DFT results

Crystal, Space group, Case, Functional, Remark, Result
Ag2Ga2Se3Po, C2, "neutral vacant Se site (site 1 of 2), 32 atoms per supercell, pure elements as reference", r2SCAN, -, E_form 2.1 eV
ordered MoS0.5Te1.5, Pmn21, "freestanding sheet, 1L", HSE06, doubtful: it includes the strain energy of another functional's geometry, enthalpy of formation -0.5 eV per atom
Hf3ZrGaSi, C2, -, PET-MAD-S 1.6 (machine-learned potential), -, vt (polycrystal) 2.657 km/s; Debye temperature from elastic constants 326.5 K
Hf2V2S4Te3Se, -, sheet, PBEsol, doubtful, workfunction 5.1 eV